DFT results

a-Ge₆As₁₅S₇₉
functional: r2SCAN+rVV10
remark: a learned potential made the glass; this method failed its lab check; its conductivities tend to be low
Allen-Feldman thermal conductivity at 300 K: 0.166 W/(m K)
thermal diffusivity at 300 K: 0.122 mm²/s

a-Ge₃₀Se₂₀S₅₀
functional: r2SCAN+rVV10
remark: a learned potential made the glass; this method failed its lab check; its conductivities tend to be low
Allen-Feldman thermal conductivity at 300 K: 0.178 W/(m K)
thermal diffusivity at 300 K: 0.137 mm²/s

amorphous 70.1ZnO·9.6In₂O₃·16.9GeO₂·3.4Ga₂O₃
functional: r2SCAN+rVV10
remark: a learned potential made the glass; this method failed its lab check; its conductivities tend to be low
Allen-Feldman thermal conductivity at 300 K: 0.742 W/(m K)
thermal diffusivity at 300 K: 0.283 mm²/s

amorphous 70.1HfO₂·29.9Ta₂O₅
functional: r2SCAN+rVV10
remark: a learned potential made the glass; this method failed its lab check; its conductivities tend to be low
Allen-Feldman thermal conductivity at 300 K: 0.797 W/(m K)
thermal diffusivity at 300 K: 0.324 mm²/s

a-Si₀.₅Al₀.₃₅Sr₀.₁₅O₁.₄₁₃N₀.₁₇₅
functional: r2SCAN+rVV10
remark: a learned potential made the glass; this method failed its lab check; its conductivities tend to be low
Allen-Feldman thermal conductivity at 300 K: 0.857 W/(m K)
thermal diffusivity at 300 K: 0.442 mm²/s

a-Si₀.₆Mg₀.₄O₀.₆₂₅N₀.₆₅
functional: r2SCAN+rVV10
remark: a learned potential made the glass; this method failed its lab check; its conductivities tend to be low
Allen-Feldman thermal conductivity at 300 K: 1.23 W/(m K)
thermal diffusivity at 300 K: 0.545 mm²/s

amorphous Sn71Ga15In14 oxide
functional: r2SCAN+rVV10
remark: a learned potential made the glass; this method failed its lab check; its conductivities tend to be low
Allen-Feldman thermal conductivity at 300 K: 0.805 W/(m K)
thermal diffusivity at 300 K: 0.326 mm²/s

amorphous Ge38S38Te24
functional: r2SCAN+rVV10
remark: a learned potential made the glass; this method failed its lab check; its conductivities tend to be low
Allen-Feldman thermal conductivity at 300 K: 0.166 W/(m K)
thermal diffusivity at 300 K: 0.125 mm²/s

amorphous Al50Mg40Si10 oxide
functional: r2SCAN+rVV10
remark: a learned potential made the glass; this method failed its lab check; its conductivities tend to be low
Allen-Feldman thermal conductivity at 300 K: 1.40 W/(m K)
thermal diffusivity at 300 K: 0.576 mm²/s

amorphous 51La₂O₃·49Nb₂O₅
functional: r2SCAN+rVV10
remark: a learned potential made the glass; this method failed its lab check; its conductivities tend to be low
Allen-Feldman thermal conductivity at 300 K: 0.714 W/(m K)
thermal diffusivity at 300 K: 0.326 mm²/s

amorphous 57.1ZrO₂·28.6HfO₂·14.3Y₂O₃
functional: r2SCAN+rVV10
remark: a learned potential made the glass; this method failed its lab check; its conductivities tend to be low
Allen-Feldman thermal conductivity at 300 K: 0.931 W/(m K)
thermal diffusivity at 300 K: 0.372 mm²/s

a-Ag₇Ge₂₆Te₄₃Se₂₄
functional: r2SCAN+rVV10
remark: a learned potential made the glass; this method failed its lab check; its conductivities tend to be low
Allen-Feldman thermal conductivity at 300 K: 0.146 W/(m K)
thermal diffusivity at 300 K: 0.112 mm²/s

a-Si₁₈C₈₂ (mass density 2.931 g cm⁻³)
functional: r2SCAN+rVV10
remark: a learned potential made the glass; this method failed its lab check; its conductivities tend to be low
Allen-Feldman thermal conductivity at 300 K: 1.46 W/(m K)
thermal diffusivity at 300 K: 0.687 mm²/s

a-Al₀.₅₆Hf₀.₃₃Si₀.₁₁O₀.₆₈₈N₀.₆₈₈
functional: r2SCAN+rVV10
remark: a learned potential made the glass; this method failed its lab check; its conductivities tend to be low
Allen-Feldman thermal conductivity at 300 K: 0.855 W/(m K)
thermal diffusivity at 300 K: 0.370 mm²/s

amorphous Si55La26Zr19 oxynitride with 35% N
functional: r2SCAN+rVV10
remark: a learned potential made the glass; this method failed its lab check; its conductivities tend to be low
Allen-Feldman thermal conductivity at 300 K: 0.711 W/(m K)
thermal diffusivity at 300 K: 0.351 mm²/s

a-Ge₃₉As₂₂Te₃₉
functional: r2SCAN+rVV10
remark: a learned potential made the glass; this method failed its lab check; its conductivities tend to be low
Allen-Feldman thermal conductivity at 300 K: 0.161 W/(m K)
thermal diffusivity at 300 K: 0.119 mm²/s